Computed values

At the LDA level, antipolar orthorhombic (Pbca) HfO2 with Ti on 12.5% of the cation sites (clamped to the polar phase's (111) plane at +2% biaxial strain, in its own lowest orientation, one quasi-random Hf28Ti4O64 cell) (remark: not checked against measurements) shows an energy relative to the polar orthorhombic Pca2_1 film of -3.7 meV per formula unit.

According to HSE06 on r²SCAN+rVV10 geometries, Hf0.5Zr0.5O2 (polar orthorhombic Pca2₁) doped with Sr on 6.25% of the cation sublattice and charge-balanced by vacancies on 3.12% of O sites (film constrained in plane to the (001) net of the polar phase, biaxially strained by -2%, own lowest-energy orientation, alloy modeled by one Hf15Zr15Sr2O62 SQS) (remark: not checked against measurements) has an energy relative to the polar orthorhombic Pca2_1 film of -27.3 meV per formula unit.

According to PBEsol, HfO2 (polar orthorhombic Pca2₁) doped with Al on 12.5% of the cation sublattice and charge-balanced by vacancies on 3.12% of O sites (film constrained in plane to the (001) net of the polar phase, biaxially strained by -2%, own lowest-energy orientation, alloy modeled by one Hf28Al4O62 SQS) (remark: not checked against measurements; a more distorted form of the stress-free polar phase is lower) has an energy relative to the polar orthorhombic Pca2_1 film of -10.6 meV per formula unit.

At the r²SCAN+rVV10 level, charge-compensated Be-doped tetragonal ZrO2 (P42/nmc) with Be on 3.12% of cation sites and vacancies on 1.56% of O sites (film constrained in plane to the (001) net of the polar phase, biaxially strained by 0%, own lowest-energy orientation, alloy modeled by one Zr31BeO63 SQS) (remark: this method missed its lab check) shows an energy relative to the polar orthorhombic Pca2_1 film of 1.2 meV per formula unit.

According to r²SCAN+rVV10, tetragonal (P42/nmc) ZrO2 with Sc on 12.5% of the cation sites and compensating vacancies on 3.12% of the O sites (clamped to the polar phase's (001) plane at -2% biaxial strain, in its own lowest orientation, one quasi-random Zr28Sc4O62 cell) (remark: this method missed its lab check; the polar phase is strongly distorted) has an energy relative to the polar orthorhombic Pca2_1 film of -28.4 meV per formula unit.

According to HSE06 on r²SCAN+rVV10 geometries, tetragonal (P42/nmc) Hf0.5Zr0.5O2 with Ti on 12.5% of the cation sites (clamped to the polar phase's (001) plane at 0% biaxial strain, in its own lowest orientation, one quasi-random Hf14Zr14Ti4O64 cell) (remark: the same calculation in r2SCAN+rVV10 missed its lab check; the tetragonal cell is distorted, and is tetragonal only on average) has an energy relative to the polar orthorhombic Pca2_1 film of 14.7 meV per formula unit.

At the HSE06 on r²SCAN+rVV10 geometries level, non-polar orthorhombic (Pbcn) HfO2 with Ce on 12.5% of the cation sites (clamped to the polar phase's (001) plane at -2% biaxial strain, in its own lowest orientation, one quasi-random Hf28Ce4O64 cell) (remark: not checked against measurements) shows an energy relative to the polar orthorhombic Pca2_1 film of -27.9 meV per formula unit.

According to LDA, charge-compensated Lu-doped tetragonal Hf0.5Zr0.5O2 (P42/nmc) with Lu on 6.25% of cation sites and vacancies on 1.56% of O sites (film constrained in plane to the (111) net of the polar phase, biaxially strained by -2%, own lowest-energy orientation, alloy modeled by one Hf15Zr15Lu2O63 SQS) (remark: the same calculation in r2SCAN+rVV10 missed its lab check; the tetragonal cell is distorted, and is tetragonal only on average) has an energy relative to the polar orthorhombic Pca2_1 film of -10.1 meV per formula unit.

According to r²SCAN+rVV10, antipolar orthorhombic (Pbca) Hf0.5Zr0.5O2 with Ba on 3.12% of the cation sites and compensating vacancies on 1.56% of the O sites (clamped to the polar phase's (001) plane at -1% biaxial strain, in its own lowest orientation, one quasi-random Zr16Hf15BaO63 cell) (remark: not checked against measurements) has an energy relative to the polar orthorhombic Pca2_1 film of -22.0 meV per formula unit.

According to HSE06 on r²SCAN+rVV10 geometries, charge-compensated Er-doped tetragonal ZrO2 (P42/nmc) with Er on 6.25% of cation sites and vacancies on 1.56% of O sites (film constrained in plane to the (111) net of the polar phase, biaxially strained by -2%, own lowest-energy orientation, alloy modeled by one Zr30Er2O63 SQS) (remark: the same calculation in r2SCAN+rVV10 missed its lab check) has an energy relative to the polar orthorhombic Pca2_1 film of -12.1 meV per formula unit.

According to LDA, charge-compensated Y-doped tetragonal ZrO2 (P42/nmc) with Y on 12.5% of cation sites and vacancies on 3.12% of O sites (film constrained in plane to the (001) net of the polar phase, biaxially strained by +2%, own lowest-energy orientation, alloy modeled by one Zr28Y4O62 SQS) (remark: the same calculation in r2SCAN+rVV10 missed its lab check; a more distorted form of the stress-free polar phase is lower; the tetragonal cell is distorted, and is tetragonal only on average) has an energy relative to the polar orthorhombic Pca2_1 film of -21.9 meV per formula unit.

According to HSE06 on r²SCAN+rVV10 geometries, monoclinic P21/c Hf0.5Zr0.5O2 with 3.12% cation-site Be doping and 1.56% of O sites vacant for charge compensation (film constrained in plane to the (001) net of the polar phase, biaxially strained by +2%, own lowest-energy orientation, alloy modeled by one Zr16Hf15BeO63 SQS) (remark: not checked against measurements) has an energy relative to the polar orthorhombic Pca2_1 film of -93.4 meV per formula unit.

At the r²SCAN+rVV10 level, polar orthorhombic (Pca21) Hf0.5Zr0.5O2 with Sr on 3.12% of the cation sites and compensating vacancies on 1.56% of the O sites (clamped to the polar phase's (111) plane at +2% biaxial strain, in its own lowest orientation, one quasi-random Zr16Hf15SrO63 cell) (remark: not checked against measurements) shows an energy relative to the polar orthorhombic Pca2_1 film of 0.0 meV per formula unit.

According to PBEsol, ZrO2 (polar orthorhombic Pca2₁) doped with Sr on 6.25% of the cation sublattice and charge-balanced by vacancies on 3.12% of O sites (film constrained in plane to the (001) net of the polar phase, biaxially strained by +2%, own lowest-energy orientation, alloy modeled by one Zr30Sr2O62 SQS) (remark: not checked against measurements) has an energy relative to the polar orthorhombic Pca2_1 film of -16.7 meV per formula unit.

At the HSE06 on r²SCAN+rVV10 geometries level, t-ZrO2 (P42/nmc) with 3.12% N on the anion sites and 1.56% compensating O vacancies (per O site) (in-plane lattice fixed to that of the (001)-oriented polar phase under 0% biaxial strain, own lowest-energy orientation, Zr32O61N2 supercell) (remark: the same calculation in r2SCAN+rVV10 missed its lab check) shows an energy relative to the polar orthorhombic Pca2_1 film of 25.6 meV per formula unit.

At the r²SCAN level, charge-compensated In-doped tetragonal HfO2 (P42/nmc) with In on 6.25% of cation sites and vacancies on 1.56% of O sites (film constrained in plane to the (001) net of the polar phase, biaxially strained by -2%, own lowest-energy orientation, alloy modeled by one Hf30In2O63 SQS) (remark: the same calculation in r2SCAN+rVV10 missed its lab check; the tetragonal cell is distorted, and is tetragonal only on average) shows an energy relative to the polar orthorhombic Pca2_1 film of 46.6 meV per formula unit.

At the PBEsol level, Pca2₁ ZrO2 (on a (011) polar-phase template at -3% epitaxial strain, each phase in its own minimum-energy orientation) (remark: not checked against measurements) shows an energy relative to the polar orthorhombic Pca2_1 film of 0.0 meV per formula unit.

According to PBEsol, the antipolar Pbca phase of HfO2 with 3.12% of anion sites occupied by N and 1.56% of O sites left vacant for charge compensation (in-plane lattice fixed to that of the (111)-oriented polar phase under +2% biaxial strain, own lowest-energy orientation, Hf32O61N2 supercell) (remark: not checked against measurements) has an energy relative to the polar orthorhombic Pca2_1 film of -9.6 meV per formula unit.

At the r²SCAN level, antipolar orthorhombic (Pbca) HfO2 with Gd on 6.25% of the cation sites and compensating vacancies on 1.56% of the O sites (clamped to the polar phase's (111) plane at -3% biaxial strain, in its own lowest orientation, one quasi-random Hf30Gd2O63 cell) (remark: not checked against measurements) shows an energy relative to the polar orthorhombic Pca2_1 film of -13.4 meV per formula unit.

According to PBEsol, polar o-ZrO2 with 12.5% of the cations replaced by Ti (film constrained in plane to the (111) net of the polar phase, biaxially strained by +2%, own lowest-energy orientation, alloy modeled by one Zr28Ti4O64 SQS) (remark: not checked against measurements; the polar phase is strongly distorted; the best-oriented polar phase is strongly distorted) has an energy relative to the polar orthorhombic Pca2_1 film of 0.0 meV per formula unit.

According to PBEsol, Sn-doped m-HfO2 (P21/c), 6.25 cat% Sn (film constrained in plane to the (111) net of the polar phase, biaxially strained by +2%, own lowest-energy orientation, alloy modeled by one Hf30Sn2O64 SQS) (remark: not checked against measurements) has an energy relative to the polar orthorhombic Pca2_1 film of -14.7 meV per formula unit.

According to HSE06 on r²SCAN+rVV10 geometries, polar orthorhombic (Pca21) Hf0.5Zr0.5O2 with Ce on 12.5% of the cation sites (clamped to the polar phase's (111) plane at 0% biaxial strain, in its own lowest orientation, one quasi-random Hf14Zr14Ce4O64 cell) (remark: not checked against measurements) has an energy relative to the polar orthorhombic Pca2_1 film of 0.0 meV per formula unit.

At the r²SCAN+rVV10 level, o-HfO2 (Pbcn) (on a (101) polar-phase template at +3% epitaxial strain, each phase in its own minimum-energy orientation) (remark: not checked against measurements) shows an energy relative to the polar orthorhombic Pca2_1 film of 0.1 meV per formula unit.

According to r²SCAN, charge-compensated La-doped tetragonal HfO2 (P42/nmc) with La on 6.25% of cation sites and vacancies on 1.56% of O sites (film constrained in plane to the (111) net of the polar phase, biaxially strained by -2%, own lowest-energy orientation, alloy modeled by one Hf30La2O63 SQS) (remark: the same calculation in r2SCAN+rVV10 missed its lab check; the tetragonal cell is distorted, and is tetragonal only on average) has an energy relative to the polar orthorhombic Pca2_1 film of 14.8 meV per formula unit.